First-principles data

Q: What does HSE06 give for neutral V$_{\mathrm{Sb}}$ in Ga1 Sb1 Zr4 (P4/mcc) (24-atom cell, from the pure elements) (remark: doubtful: it includes the strain energy of another functional's geometry)?
A: The formation energy E$_f$ is 2.63 eV.

Q: What does PBEsol give for Au substituting for Ag (next to 2 Ag and 11 Co) in Co5NiAg2 (Cm) (1 in 6)?
A: The electronic density of states near the Fermi level (within about 0.4 eV) is 1.055 states/eV per atom, the spin polarisation of the electronic states near the Fermi level is -67.26 %, the M$_{tot}$ per cell is 26.65 Bohr magnetons and the maximum atom-resolved spin moment is 1.712 Bohr magnetons.